Calculated properties

We ran r²SCAN+U on AgTiF6 (space group P-1) and found that its magnetic moment per atom is 0.00 μB/atom. When ErScIr4Si4 (space group Pmma) is calculated with DFT-PBE, the D_calc is 11.09 g/cm³, the decomposition energy (negative if stable) is 25 meV/atom and the density of states at the Fermi energy is 0.48 per eV per atom. We ran r²SCAN+U on Zn3NiO4 (space group Cm) and found that its magnetic moment per atom is 0.00 μB/atom. When LiB2 (space group P6/mmm) is calculated with DFT (r2SCAN), the volume is 8.8 Å3/atom. When Sc2FeIr5B2 (space group P4/mbm) is calculated with DFT (r2SCAN), the formation energy from the elements is -0.81 eV per atom. When Na2CN2 (space group C2/m) is calculated with hybrid DFT (HSE06), the volume is 13.1 Å3/atom. When PbLa2S4 (space group I-42d) is calculated with r²SCAN+rVV10, the D_calc is 6.04 g/cm³, the decomposition energy (negative if stable) is 4 meV/atom and the cohesive energy per atom is 5.41 eV per atom. When NiAs-type MgO (space group P63/mmc) is calculated with r²SCAN+U, the formation energy from the elements is -2.89 eV per atom. Measurements on MgO (Fm-3m) find a formation enthalpy of -601.6 kJ/mol, or -3.118 eV/atom (298 K, microcrystal).